First-principles data

PBE predicts that CeSi in Pnma (-1% uniaxial strain along [010]) has a longest distance from Ce to its first shell of neighbours of 3.219 Å and a mean transverse strain of 0.266 %. PBE gives CaCeZr2O7 in Imma, #74 a longest distance from Ce to its first shell of neighbours of 2.567 Å. PBE gives Ce2ZrO6 in Immm, #71 a longest distance from Ce to its first shell of neighbours of 2.375 Å.